[r2SCAN] Ca3Ag2 (space group P4/mbm): occupation n_4d per Ag atom = 9.9, barycentre of the filled part of the Ag 4d band referenced to the Fermi energy = -5.06 eV
[r2SCAN] Y2MgSn2 (space group Immm, orthorhombic): occupation n_4d per Y atom = 2.2, barycentre of the filled part of the Y 4d band referenced to the Fermi energy = -1.74 eV, occupation n_5s per Sn atom = 1.4, barycentre of the filled part of the Sn 5s band referenced to the Fermi energy = -7.71 eV, occupation n_5p per Sn atom = 3.3, barycentre of the filled part of the Sn 5p band referenced to the Fermi energy = -2.50 eV
[r2SCAN+rVV10] La6Sb3AsP2 (space group C2/m, monoclinic): occupation n_5d per La atom = 1.9, occupation n_4f per La atom = 0.2, barycentre of the filled part of the La 4f band referenced to the Fermi energy = -1.22 eV, occupation n_5s per Sb atom = 1.5, barycentre of the filled part of the Sb 5s band referenced to the Fermi energy = -8.29 eV, occupation n_5p per Sb atom = 3.8
[r2SCAN] La4IrSn2 (space group C2/m): occupation n_5d per La atom = 2.1, barycentre of the filled part of the La 5d band referenced to the Fermi energy = -1.91 eV, occupation n_4f per La atom = 0.2, barycentre of the filled part of the La 4f band referenced to the Fermi energy = -1.72 eV, occupation n_5d per Ir atom = 7.9, barycentre of the filled part of the Ir 5d band referenced to the Fermi energy = -2.81 eV
[r2SCAN] Ag2CuGeS4 (space group Pmn21): occupation n_4d per Ag atom = 9.8, barycentre of the filled part of the Ag 4d band referenced to the Fermi energy = -3.41 eV, occupation n_3d per Cu atom = 9.6, barycentre of the filled part of the Cu 3d band referenced to the Fermi energy = -1.97 eV, occupation n_4s per Ge atom = 1.2, barycentre of the filled part of the Ge 4s band referenced to the Fermi energy = -10.42 eV
[r2SCAN+rVV10] Cs2La2CeSe6 (space group C2/m, monoclinic): occupation n_4f per Ce atom = 1.0, barycentre of the filled part of the Ce 4f band referenced to the valence band edge E_v = -0.43 eV, occupation n_4p per Se atom = 4.7, barycentre of the filled part of the Se 4p band referenced to the valence band edge E_v = -1.05 eV
[r2SCAN+rVV10] Y5PdSb2 (space group Pnma, orthorhombic): occupation n_4d per Y atom = 2.1, barycentre of the filled part of the Y 4d band referenced to the Fermi energy = -2.01 eV, occupation n_4d per Pd atom = 9.2, barycentre of the filled part of the Pd 4d band referenced to the Fermi energy = -3.77 eV, occupation n_5s per Sb atom = 1.5, barycentre of the filled part of the Sb 5s band referenced to the Fermi energy = -9.95 eV
[r2SCAN+rVV10] C22H36N6NiO2S4 (space group P-1, triclinic): occupation n_2p per C atom = 2.7, barycentre of the filled part of the C 2p band referenced to the valence band edge E_v = -6.36 eV, occupation n_2p per O atom = 4.6, barycentre of the filled part of the O 2p band referenced to the valence band edge E_v = -4.95 eV, occupation n_3p per S atom = 4.3, barycentre of the filled part of the S 3p band referenced to the valence band edge E_v = -3.43 eV
[r2SCAN] VNi2Pt5 (space group Pbam, orthorhombic): occupation n_3d per V atom = 3.8, barycentre of the filled part of the V 3d band referenced to the Fermi energy = -2.69 eV, occupation n_3d per Ni atom = 8.8, barycentre of the filled part of the Ni 3d band referenced to the Fermi energy = -1.94 eV, occupation n_5d per Pt atom = 9.0, barycentre of the filled part of the Pt 5d band referenced to the Fermi energy = -3.85 eV
[r2SCAN] Ti2(PO4)2(SeO4) (space group Cc, monoclinic): occupation n_3d per Ti atom = 1.9, barycentre of the filled part of the Ti 3d band referenced to the valence band edge E_v = -3.89 eV, occupation n_3p per P atom = 1.0, barycentre of the filled part of the P 3p band referenced to the valence band edge E_v = -5.03 eV, occupation n_4p per Se atom = 1.3, barycentre of the filled part of the Se 4p band referenced to the valence band edge E_v = -6.25 eV
[r2SCAN] NiZnGa4 (space group P4/mcc, tetragonal): occupation n_3d per Ni atom = 8.9, barycentre of the filled part of the Ni 3d band referenced to the Fermi energy = -2.43 eV, occupation n_3d per Zn atom = 9.9, barycentre of the filled part of the Zn 3d band referenced to the Fermi energy = -7.96 eV, occupation n_4s per Ga atom = 1.2, barycentre of the filled part of the Ga 4s band referenced to the Fermi energy = -5.91 eV
[r2SCAN+rVV10] PdVTe2 (space group Pmna, orthorhombic): occupation n_5p per Te atom = 4.3, barycentre of the filled part of the Te 5p band referenced to the Fermi energy = -3.25 eV
[r2SCAN] Zr3Pd2PtGa3 (space group P-6, hexagonal): occupation n_4d per Zr atom = 2.9, barycentre of the filled part of the Zr 4d band referenced to the Fermi energy = -2.52 eV, occupation n_4d per Pd atom = 9.1, barycentre of the filled part of the Pd 4d band referenced to the Fermi energy = -3.99 eV, occupation n_5d per Pt atom = 8.8, barycentre of the filled part of the Pt 5d band referenced to the Fermi energy = -4.25 eV
[r2SCAN] LaMnN2 (space group P1, triclinic): occupation n_5d per La atom = 1.5, barycentre of the filled part of the La 5d band referenced to the valence band edge E_v = -3.31 eV, occupation n_4f per La atom = 0.2, barycentre of the filled part of the La 4f band referenced to the valence band edge E_v = -2.33 eV, occupation n_3d per Mn atom = 5.2, barycentre of the filled part of the Mn 3d band referenced to the valence band edge E_v = -3.21 eV
[r2SCAN+U+rVV10] K2LiMnCl5 (space group Cmc21, orthorhombic): occupation n_3p per K atom = 6.0, barycentre of the filled part of the K 3p band referenced to the valence band edge E_v = -11.65 eV, occupation n_3d per Mn atom = 5.2, barycentre of the filled part of the Mn 3d band referenced to the valence band edge E_v = -2.81 eV, occupation n_3p per Cl atom = 5.7, barycentre of the filled part of the Cl 3p band referenced to the valence band edge E_v = -1.87 eV
[r2SCAN+U] Na3GdMn3O3(AsO4)3 (space group P63/m, hexagonal): occupation n_5d per Gd atom = 1.1, barycentre of the filled part of the Gd 5d band referenced to the valence band edge E_v = -4.33 eV, occupation n_4f per Gd atom = 7.0, barycentre of the filled part of the Gd 4f band referenced to the valence band edge E_v = -4.07 eV, occupation n_3d per Mn atom = 4.9, barycentre of the filled part of the Mn 3d band referenced to the valence band edge E_v = -3.63 eV